Within ωB97M-V/SMD//B3LYP-D4, the third transition state in the aqueous cleavage of the In-P bond of In(OH)2(H2O)-PH2 (a cluster model of InP) by acetic acid (3 further explicit waters, etchant at 1 mol/L, a path on which the metal first binds the new group; at this point: H transfer) is found to have a Wiberg bond order between the central In and the leaving P of 0.67, a net atomic charge of the indium centre from intrinsic atomic orbitals of 1.37 e and a partial charge on the leaving phosphorus from intrinsic atomic orbital analysis of -0.09 e.